First-principles data

Task: estimate the LAK on r²SCAN geometries result for an O atom (bonded to 2 In and 1 Ga; 2.73 Å from the defect) at an O vacancy holding one H (charge +1; as H on metal; the missing O was bonded to 1 In and 2 Ga; nearest metals Ga at 1.5 Å, Ga at 2.0 Å, In at 2.5 Å, In at 3.2 Å and Ga at 3.6 Å) in a-InGaZnO4 cooled at a rate of 3 × 10¹² K/s (remark: such values missed their lab check; a learned potential made the glass; includes a lasting rearrangement of the glass).
Answer: ¹⁷O quadrupolar coupling constant C_Q 4.90 MHz